Calculated properties

Crystal; Symmetry; Method; Hole mass (harmonic mean over directions) [m_e]
monoclinic PtZrS4; No. 10; DFT (PBEsol); 0.504